DFT results

crystal, space group, case, functional, remark, me* [m₀]
Ag2GeTe3, "Cmc21, #36", -, MGGAC, doubtful, 0.15
Fe2SiGe7As3P5, "P1, #1", -, r2SCAN, -, 0.37
Li2HCl, "R-3m, #166", -, PBEsol, -, 0.45
WMo2S6, Cm, "sheet, 4 layers", rVV10, -, 0.43
Cu2SnCl6, "R3, #146", "ultrathin sheet, 2 layers thick", rVV10, -, 0.29
FrNa2AsS4, I-42m, -, SCAN+rVV10, -, 0.91
WSTe, "Pm, #6", "ultrathin sheet, 2 layers thick", r²SCAN+D3(BJ), -, 0.44
InAlTe3, "P21/c, #14", -, PBEsol+D3(BJ), -, 0.60